1. Bi2PdIrO8 in P2/m: HSE calculated band gap 0.0 eV
2. TmCu2In in Fm-3m, #225: r²SCAN compression modulus 100 GPa